- elementary step CH3NCCH2* + O* → CH3NCCH* + OH* on Ru(10-11): RPBE//rev-vdW-DF2 ETS − EIS, with the reactants adsorbed separately as the initial state 1.55 eV
- the reaction CH3CHO* + O* → CH2CHO* + OH* on Mo(110): r2SCAN+rVV10//rev-vdW-DF2 (remark: the same calculation in rev-vdW-DF2 missed its lab check) ETS − EIS, with the reactants adsorbed separately as the initial state 1.44 eV